Computed values

amorphous InGaZnO4 with a surface OH density of 6.9 nm⁻², band of the bend of OH bonded to Ga and Mo (one mode per cell) at the reacting site before the step O-H* + O-MoO2Cl* → (O)2MoO2* + HCl (earlier: MoO2Cl2 binds at O-H and loses Cl as HCl), simulation cell of 1.2 nm² / GGA-PBEsol (remark: not checked against measurements; one small patch, and a learned potential made the glass) / IR intensity per cell with the field normal to the surface 5.9 km/mol
α-cristobalite SiO2(101) with 4.9 single silanols per nm², band of the Si-O stretch of OH bonded to Si (mixed with the bend of OH bonded to Si; motion of the slab's own bonds; 9 modes per cell) at the reacting site before the step O-H* + Si(nPr)(OMe)3 → O-Si(nPr)(OMe)2* + MeOH, 1.6 nm² cell / r²SCAN+rVV10 (remark: not checked against measurements) / IR intensity per cell with the field normal to the surface 730 km/mol
β-Si3N4(0001) with 6.0 NH2 and 6.0 NH per nm², band of the bend of CH bonded to two C and Ru (mixed with the C-C stretch of CH bonded to two C and Ru; the highest in wavenumber of 4 such; one mode per cell) at the reacting site after the step N-H* + Ru(EtCp)(dmpd) → N-Ru(EtCp)* + Hdmpd (dmpd = 2,4-dimethylpentadienyl), 1.5 nm² cell / GGA-PBEsol (remark: not checked against measurements; the product may have lower forms) / IR intensity per cell with the field normal to the surface 0.0 km/mol
bare silicon (001) surface with a 2×1 reconstruction, band of the symmetric Sn-H stretch of SnH3 bonded to Ge (one mode per cell) at the reacting site after the step SnH4(g) → SnH3* + H* (at neighbouring atoms of two dimers in one row (bare Ge and bare Ge)), simulation cell of 2.4 nm² / r²SCAN+rVV10 (remark: not checked against measurements; the product may have lower forms) / IR intensity per cell with the field normal to the surface 18 km/mol
Ge(100)-(2×1) with 0.5 ML OH and 0.5 ML H (one of each on every dimer, OH all on one side of the row), band of the bend of OH bonded to Ge (the lower in wavenumber of 2 such; one mode per cell) at the reacting site after the step O-H* + HfCl4 → O-HfCl3* + HCl, simulation cell of 1.3 nm² / r²SCAN+rVV10 (remark: not checked against measurements; the product may have lower forms) / IR intensity per cell with the field normal to the surface 15 km/mol
(-111) facet of monoclinic HfO2 hydroxylated to 2.3 terminal and 2.3 bridging OH sites per nm², band of the bend of OH bonded to two Hf (the lower in wavenumber of 2 such; one mode per cell) at the reacting site before the step OH* + MeSO3H → O3SMe* + H2O, simulation cell of 1.3 nm² / rev-vdW-DF2 (remark: not checked against measurements) / IR intensity per cell with the field normal to the surface 29 km/mol
hydroxylated α-Al2O3(0001), with 15.3 bridging OH per nm², band of the wag of CH2 bonded to C and Zn (mixed with the rock of CH3 bonded to C; one mode per cell) at the reacting site after the step O-SiMe3* + ZnEt2 → O-ZnEt* + SiMe3Et (earlier: SiMe3(NMe2) binds at O-H and loses NMe2 as HNMe2), 1.4 nm² cell / r²SCAN+rVV10 (remark: not checked against measurements; the product may have lower forms) / IR intensity per cell with the field normal to the surface 0.0 km/mol
clean (110) surface of molybdenum, band of the torsion of CH3 bonded to three Mo (one mode per cell) at the reacting site after the step OMe* → O* + CH3* (earlier: OMe is adsorbed alone), simulation cell of 1.1 nm² / rev-vdW-DF2 (remark: not checked against measurements; the product may have lower forms) / IR intensity per cell with the field normal to the surface 0.0 km/mol
Si0.5Ge0.5(100) surface with OH on the dimer Si and H on the dimer Ge, in a zigzag pattern along each row, band of the bend of GeH bonded to Ge and two Si (the lower in wavenumber of 2 such; one mode per cell) at the reacting site after the step O-H* + MoO2Cl2 → O-MoO2Cl* + HCl, simulation cell of 1.2 nm² / r²SCAN+rVV10 (remark: not checked against measurements; one random arrangement of the alloy; the product may have lower forms) / IR intensity per cell with the field normal to the surface 0.0 km/mol